{"formula": "Ca2PbHfO6", "sg": "I4/m, No. 87", "xc": "DFT-PBEsol", "volumetric mass density [g/cm^3]": 6.999, "mean nearest-neighbor separation [Å]": 2.137, "cell length a [Å]": 5.682, "c lattice constant [Å]": 8.258, "average Hf-site bond length (6 nearest neighbors) [Å]": 2.047}
{"formula": "HfZr3Se8", "sg": "Cmmm, No. 65", "xc": "DFT-PBEsol", "volumetric mass density [g/cm^3]": 6.554, "mean nearest-neighbor separation [Å]": 2.803, "cell length a [Å]": 9.185, "lattice parameter b [Å]": 13.04, "c lattice constant [Å]": 4.587, "average Se-site bond length (4 nearest neighbors) [Å]": 2.815}
{"formula": "Mg3CdO4", "sg": "Pm-3m, No. 221", "xc": "DFT-r2SCAN", "volumetric mass density [g/cm^3]": 4.885, "mean nearest-neighbor separation [Å]": 2.196, "cell length a [Å]": 4.393, "average Cd-site bond length (6 nearest neighbors) [Å]": 2.196}
{"formula": "Ag5PdSn2", "sg": "Pmm2", "xc": "DFT-PBE", "volumetric mass density [g/cm^3]": 9.752, "mean nearest-neighbor separation [Å]": 2.904, "cell length a [Å]": 4.783, "lattice parameter b [Å]": 5.969, "c lattice constant [Å]": 5.268, "average Pd-site bond length (12 nearest neighbors) [Å]": 2.974}